Simulation summary

With HSE06 on r2SCAN+rVV10 geometries, we obtain for a vacuum-separated ZrO2 (011) slab containing 8 cation planes and constructed from the non-centrosymmetric orthorhombic structure (space group Pca2_1) (polar axis c, with 1 × (3 O replaced by 2 N) on each face per 38 Å² cell) (remark: this method missed its lab check; the k-mesh can miss a band edge) an ionization energy from the bulk VBM at the positive polar surface of 7.04 eV.
With HSE06 on r2SCAN+rVV10 geometries, we obtain for a vacuum-separated Hf0.5Zr0.5O2 (100) slab containing 3 cation planes and constructed from the non-centrosymmetric orthorhombic structure (space group Pca2_1) (polar axis c, Hf and Zr in alternate planes, bare) (remark: this method missed its lab check; it may have no barrier to the lower form; only metastable; the k-mesh can miss a band edge) an ionization energy from the bulk VBM at the positive polar surface of 8.42 eV and a bulk-referenced ionization potential of the negatively polarized surface of 8.57 eV.